Computed values

Crystal & Symmetry & System & Method & Remark & Result \\
\hline
binding of C$_{2}$O$_{4}$²⁻ to [Ga(C$_{2}$O$_{4}$)$_{2}$(H$_{2}$O)$_{2}$]⁻ in water to give [Ga(C$_{2}$O$_{4}$)$_{3}$]³⁻ and 2 H$_{2}$O & - & ligand, in any protonation state: oxalate & ωB97M-V/C-PCM//B3LYP-D4 with no outer waters & the same calculation in ωB97M-V/SMD missed its lab check & log10 of the binding constant at 25 °C 21.6 \\
anatase (TiO$_{2}$) & - & Ti-site Co, charge +1, spin 1, about Cs symmetry, nucleus: O with 1 Co at 1.85 Å and 2 Ti at 1.97 Å, 1.85 Å from the atom with the most spin & r²SCAN on HSE06 geometries & a lower, rearranged state exists; in a test radical the isotropic part was over 25% off the all-electron value & isotropic ¹⁷O hyperfine coupling a -4.32 MHz; axial ¹⁷O hyperfine coupling b (A∥ = a + 2b) -2.98 MHz \\
YAG (Y$_{3}$Al$_{5}$O$_{12}$) & Ia$\bar{3}$d & Y-site Ag & r²SCAN with HSE06 band edges & less sure for a partly filled d or f shell; the carriers may be the host's own; a charge may not be stable; the host's gap may be too narrow & transition level above valence band (+2/+1) 0.58 eV; transition level below conduction band (+2/+1) 5.67 eV \\
Ru(0001) with one hcp-bound O atom per four top-layer Ru atoms (2×2 periodicity) & - & C atom (bonded to 3 H and C; one of 2 alike) of intact adsorbed HNEt2, adsorbed at a surface density of 0.99 × 10¹⁴ per cm² & r²SCAN ΔSCF on r²SCAN+rVV10 geometries & its lab check passed, but had no case like this; the hole is probably overscreened in this small cell & core-level C 1s binding energy (from the Fermi level, calibrated to one measured line) 284.62 eV \\
H$_{3}$PO$_{4}$-assisted hydrolysis of the Ge–Si bond in the SiGe cluster model Ge(SiH$_{3}$)$_{2}$(OH)-SiH$_{3}$ in aqueous solution & - & with 3 extra water molecules treated explicitly, 1 mol L⁻¹ etchant, direct pathway involving no adduct & ωB97M-V/C-PCM//B3LYP-D4 & this method missed its lab check & Gibbs energy of the reactant complex relative to the separated reactants (25 °C) 24.4 kJ/mol; Gibbs energy of the transition state relative to the separated reactants (Ge-O forms, Ge-Si breaks and 2 H transfers, 25 °C) 181.6 kJ/mol; Gibbs energy of the product complex relative to the separated reactants (25 °C) 7.0 kJ/mol \\
hydroxylated α-Al$_{2}$O$_{3}$(0001) with 15.3 bridging OH/nm² & - & reaction O-AlMe(OiPr)* + O3 → O-Al(OiPr)(OOOMe)* (oxidant's insertion; following O-H* + AlMe2(OiPr) → O-AlMe(OiPr)* + CH4; the grafted Al is bonded to one O and one OH of the surface), 1.37 nm² surface cell & RPBE//r²SCAN+rVV10 & not checked against measurements; a barrierless path may exist; a higher saddle may lie on the way; a lower path may exist; its electronic state is in doubt; one determinant describes ozone poorly; the saddle covers only a later part of the step; the saddle covers only part of the step; the saddle may be that of another motion & reverse barrier 2.04 eV \\
Ta(110) with 3.3 Br per nm² on its terrace & - & etch step *TaBr2 + *Br → TaBr3(g) (the Ta is an adatom, and takes Br from the terrace), 1.23 nm² cell & RPBE//r²SCAN+rVV10 & not checked against measurements; other bonds change too; the open-shell product is less sure & reaction energy (to the separated products) 3.84 eV; desorption energy of the gaseous product 2.97 eV; desorption energy of the gaseous product (from its lowest adsorbed form found) 3.31 eV \\
amorphous indium gallium oxide with an atomic In:Ga ratio of 1:5 & - & metal with a share of the trapped electrons at interstitial H (charge -1; with two electrons trapped on metals) & r2SCAN & such values missed their lab check, which had only other elements; a learned potential made the glass; some sites may ionize in a larger cell; most sites include a lasting rearrangement of the glass; most sites are probably less stable than at charge +1 & size of the quadrupole coupling C_Q of ¹¹⁵In (mean over 23 sites where that is In) 329 MHz; size of the quadrupole coupling C_Q of ¹¹⁵In (lowest of 23 sites where that is In) 185 MHz; size of the quadrupole coupling C_Q of ¹¹⁵In (highest of 23 sites where that is In) 477 MHz; scatter (1σ) of the size of the quadrupole coupling C_Q of ¹¹⁵In (over 23 sites where that is In) 69 MHz; size of the quadrupole coupling C_Q of ¹¹⁵In (mean over the 3 sites where it's bonded to 3 O) 333 MHz; size of the quadrupole coupling C_Q of ¹¹⁵In (mean over the 16 sites where it's bonded to 4 O) 342 MHz \\
clean (111) surface of iridium & - & C atom (in C5H7CuO2; bonded to H and 2 C) of the adsorbed product of the step Cu(acac)2 → Cu(acac)* + acac*, adsorbed at a surface density of 0.98 × 10¹⁴ per cm² & RPBE ΔSCF on r²SCAN+rVV10 geometries & its lab check passed, but had no case like this; the product may have lower forms; the hole is probably overscreened in this small cell; a charge-transfer final state, so the main line may lie higher & core-level C 1s binding energy (from the Fermi level, calibrated to one measured line) 283.92 eV \\
bimolecular gas-phase insertion step SiHCl + TaI$_{5}$ → Ta(SiHClI)I$_{4}$ & - & - & PW6B95-D3(BJ)//ωB97X-D3(BJ) & the same calculation in ωB97M-V missed its lab check on transition metals' reaction enthalpies; the bond is only partly broken in the product & reaction enthalpy at 298 K -202.6 kJ/mol \\
TDMAHf adsorbed on clean NiO(100) & - & not dissociated, surface concentration 0.73E14 cm-2 & HSE06-D3//r²SCAN+rVV10 & not checked against measurements; no Hubbard U & adsorption energy (negative if bound) -3.01 eV \\
the gas-phase dissociative ionization e⁻ + Sc(NMe2)2(OH) → Sc(NMe2)(OH) + NMe2⁺ (rearranged) + 2 e⁻ & - & - & r²SCAN-D4//ωB97X-D3(BJ) & not checked against measurements & thermochemical threshold energy at 0 K 9.50 eV \\
reaction W((CH3)3CN)2(N(CH3)2)2(g) → W(s) + 2 CH3C(CH2)CH3(g) + 4 HCN(g) + 5 H2(g) & - & - & ωB97M(2) with measured sublimation enthalpies & the same calculation in ωB97M-V missed its lab check & reaction enthalpy at 298 K 7.71 eV \\
the aqueous cleavage of the Si-H bond of Si(SiH3)3-H (a cluster model of silicon) by F⁻ & - & no further explicit waters, etchant at 1 mol/L, associative path & r²SCAN-D4/SMD//B3LYP-D4 & this method missed its lab check; the change with temperature is unreliable; rough, as its top isn't a saddle; with so few waters the barrier may be far off & log10 of the Eyring rate per bond in s⁻¹ (80 °C, 1 mol/L of etchant) -1.8 \\
lone cadmium adatom on suspended monolayer 1H-MoSe$_{2}$ with one oxygen dopant replacing an Se atom of the upper face & - & - & RPBE on r²SCAN+rVV10 geometries & not checked against measurements & barrier to pass through the sheet from where it lands (from above) 5.58 eV; barrier to pass through the sheet from where it lands (from below) 5.63 eV \\
Mn interstitial inside the layer of free-standing monolayer 2H-MoSe$_{2}$ & - & - & r²SCAN+rVV10 & the same atoms are lower as another defect; not checked against measurements & binding energy of the free neutral atom to the sheet (positive if bound) 0.42 eV \\
cubic TaC & Fm$\bar{3}$m & bound Br–vacancy pair, with the vacancy on the C site, & r²SCAN+rVV10 on rescaled r²SCAN geometries & not checked against measurements; the small cell strains the interstitial, raising its energy & log10 of the vacancies per host atom needed to trap half of the Br (100 °C) -76.1; log10 of the vacancies per host atom needed to trap half of the Br (400 °C) -41.9; log10 of the vacancies per host atom needed to trap half of the Br (800 °C) -26.0 \\
O vacancy with 2 N in place of 2 O beside it near the interface of amorphous SiO$_{2}$ on amorphous InGaZnO$_{4}$ & - & in the amorphous InGaZnO$_{4}$, 2.2 Å away from interface 1 & HSE06 & one site in one model; the glass itself may hold the carrier; this method missed its lab check & transition level above valence band of amorphous InGaZnO4 (+1/0) 1.63 eV \\
amorphous mixed oxide of indium, gallium and zinc in the atomic proportions 3:1:1 & - & In atom (bonded to 5 O; 2.74 Å from the defect) at interstitial H (charge +1; as a hydroxyl; nearest metals In at 2.5 Å, Ga at 2.6 Å, Zn at 2.6 Å, In at 2.6 Å and In at 2.7 Å) & r2SCAN & not checked against measurements; a learned potential made the glass; without the cell's charged background, about 0.2 eV higher per unit of positive charge; with the core hole its sign may differ & initial-state In 1s binding-energy shift (relative to its element's mean in the defect-free film) 0.14 eV; initial-state In 1s binding-energy shift (relative to the same atom without the defect) 0.19 eV \\
amorphous In-Ga oxide (In:Ga = 2:1) & - & O atom (neighbours Ga at 1.87 Å (which has 4 O), Ga at 1.92 Å (5 O), In at 2.10 Å (6 O); 2.48 Å from the defect) at an O vacancy (charge +2; the missing O was bonded to 1 In and 2 Ga; nearest metals Ga at 2.1 Å, In at 2.2 Å, Ga at 2.6 Å, Ga at 2.8 Å and In at 3.6 Å) & r²SCAN ΔSCF & not checked against measurements; a learned potential made the glass; includes a lasting rearrangement of the glass; without the cell's charged background, about 0.2 eV higher per unit of positive charge & core-level O 1s binding-energy shift (relative to its element's mean in the defect-free film) 0.47 eV \\
InGaZnO$_{4}$ quenched into the amorphous state at 3 K ps⁻¹ & - & O atom (neighbours Ga at 1.83 Å (which has 4 O), Zn at 1.97 Å (5 O), In at 2.15 Å (5 O)), non-defective cell, melt-quench realization 6 & LAK ΔSCF on r²SCAN geometries & not checked against measurements; a learned potential made the glass & core-level O 1s binding-energy shift (relative to its element's mean in the defect-free film) -0.21 eV \\
stibnite (Sb$_{2}$S$_{3}$) & - & Sb-site P, 4c site, 6-fold coordinated by sulfur, average site–S distance 2.84 Å & r²SCAN+rVV10 & - & distance from the P atom to its nearest neighbour, S (charge +2) 1.98 Å; displacement of the P atom from the lattice site (charge +2) 1.75 Å; distance from the P atom to its nearest neighbour, S (charge 0) 2.16 Å; displacement of the P atom from the lattice site (charge 0) 0.42 Å; distance from the P atom to its nearest neighbour, S (charge -2) 2.14 Å; displacement of the P atom from the lattice site (charge -2) 1.23 Å \\
wurtzite AlN with Zn on 8.33% of the cation sites and Zr on 8.33% of the cation sites & - & (0001) film at +2% biaxial strain, one quasi-random Al40Zn4Zr4N48 cell, uniform polarization reversal through the layered hexagonal structure & PBEsol & not checked against measurements & switching barrier 197.8 meV per formula unit; energy of the reversed state relative to the start, with the dopants left in place -1.6 meV per formula unit; spontaneous polarization (half the charge switched along c) 113.2 μC/cm² \\
amorphous Ga-Zn oxide (Ga:Zn = 2:1) & - & Zn atom (with a share of the trapped electrons; neighbours O at 2.01, 2.10 and 2.11 Å; nearest metal Ga at 2.40 Å; 1.58 Å from the defect) at an O vacancy with one H 2.5 Å away (charge -1; as H on metal; the missing O was bonded to 2 Ga and 2 Zn; the metals nearest to the vacant site are Zn at 1.6 Å, Ga at 2.1 Å, Ga at 2.2 Å, Zn at 2.4 Å and Ga at 3.6 Å) & HSE06 ΔSCF on r²SCAN geometries & not checked against measurements; a learned potential made the glass; metals trap two of the electrons; without the cell's charged background, about 0.2 eV higher per unit of positive charge & core-level Zn 2p binding-energy shift (relative to its element's mean in the defect-free film) -0.11 eV \\
Si-N bond cleavage in Si(NHSiH$_{3}$)$_{2}$(NH$_{2}$)-NHSiH$_{3}$ (silicon nitride cluster model) by HO$_{2}$⁻ in water, O-O bond of HO$_{2}$⁻ retained & - & plus 3 explicit H2O, etchant conc. 1 M, proceeding associatively & ωB97M-V/SMD//B3LYP-D4 & this method missed its lab check & Gibbs energy of the reactant complex relative to the separated reactants (25 °C) 5.1 kJ/mol; Gibbs energy of the first transition state relative to the separated reactants (Si-O forms, 25 °C) 38.3 kJ/mol; Gibbs energy of the first intermediate relative to the separated reactants (adduct, 25 °C) 22.9 kJ/mol; Gibbs energy of the second transition state relative to the separated reactants (H transfer, 25 °C) 53.3 kJ/mol; Gibbs energy of the second intermediate relative to the separated reactants (adduct, 25 °C) 47.9 kJ/mol; Gibbs energy of the third transition state relative to the separated reactants (Si-N breaks, 25 °C) 52.0 kJ/mol \\
orthorhombic ordered Mg$_{0.5}$Zn$_{0.5}$O & Pmc2$_{1}$ & Mg-site Gd, atomically ordered alloy & DD-RSH-CAM + a hydrogenic model with r²SCAN's band mass & the host's gap may be too wide; this method missed its lab check; 4f levels left out & transition level above valence band (+1/0) 5.65 eV; transition level below conduction band (+1/0) 0.08 eV \\
adsorbate-free Al(111) & - & reaction AlMe3 → AlMe2* + Me* (dissociative adsorption), 1.10 nm² surface cell & transition-state theory on RPBE//r²SCAN+rVV10 & r2SCAN+rVV10 missed its lab check on barriers & log10 of the rate of crossing the barrier in s⁻¹ (from the gas at 1 Torr, per free site, 200 °C) -4.3; log10 of the rate of crossing the barrier in s⁻¹ (from the gas at 1 Torr, per free site, 300 °C) -3.5; log10 of the rate of crossing the barrier in s⁻¹ (from the gas at 1 Torr, per free site, 400 °C) -3.0 \\
gas-phase ligand-exchange reaction WH(O)Cl$_{3}$ + SiH$_{4}$ → WH$_{2}$(O)Cl$_{2}$ + SiH$_{3}$Cl & - & - & ωB97X-D3(BJ) & - & W-Cl distance (reacting bond in the first reactant) 2.27 Å; W-Cl Mayer bond order (reacting bond in the first reactant) 1.13; Hirshfeld charge on the W in the first reactant 0.64 e; Si-H distance (reacting bond in the second reactant) 1.48 Å; Si-H Mayer bond order (reacting bond in the second reactant) 0.96; Hirshfeld charge on the Si in the second reactant 0.29 e \\
substitutional Nb on the Ta site in amorphous Ru$_{37}$Ta$_{37}$N$_{26}$ & - & averaged over sites & RPBE on r²SCAN geometries & not checked against measurements; a learned potential made the glass; only 2 sites gave a value; sites were chosen for an easy hop of the host's atom & binding energy to a neighbouring Ta vacancy (positive if they attract) -0.06 eV; barrier to hop into a neighbouring Ta vacancy 1.42 eV; activation energy of the vacancy hop relative to Ta's own (barrier difference less binding) -0.02 eV \\
B–O bond cleavage in B(OH)$_{2}$-OSi(OH)$_{3}$ (a borosilicate glass cluster model) by HF in aqueous solution & - & without additional explicit water molecules, etchant 1 mol L⁻¹, associative route & ωB97M-V/SMD//B3LYP-D4 & this method missed its lab check & Gibbs energy of the reactant complex relative to the separated reactants (25 °C) 8.2 kJ/mol; Gibbs energy of the first intermediate relative to the separated reactants (adduct, 25 °C) 72.1 kJ/mol; Gibbs energy of the second transition state relative to the separated reactants (H transfer, 25 °C) 83.9 kJ/mol; Gibbs energy of the second intermediate relative to the separated reactants (adduct, 25 °C) 4.7 kJ/mol; Gibbs energy of the third transition state relative to the separated reactants (B-O breaks and H transfer, 25 °C) 101.9 kJ/mol; Gibbs energy of the product complex relative to the separated reactants (25 °C) -5.3 kJ/mol \\
zinc-blende GaP & F-43m & Te on P's site next to a vacancy of Ga, in its lowest form at each charge & HSE06 & the spin is unsure; not checked against measurements & transition level above valence band (0/-1) 0.56 eV; pressure coefficient of the transition level's height above the valence band (0/-1) -19 meV/GPa; pressure coefficient of the transition level's depth below the conduction band (0/-1) -1 meV/GPa \\
sublimation Cd2(C7H14NS2)4(s) → Cd2(C7H14NS2)4(g) (C7H14NS2 has SMILES CC(C)N(C(=S)[S-])C(C)C) & - & molecular crystal, sp. gr. P21/c, Z(primitive) = 2 & r²SCAN-D4//rev-vdW-DF2 & the same calculation in rev-vdW-DF2 missed its lab check on differences between like compounds & static sublimation energy (no vibrations) 236.6 kJ/mol; sublimation enthalpy at 298 K 233.6 kJ/mol; D4 dispersion part of the static sublimation energy 146.0 kJ/mol \\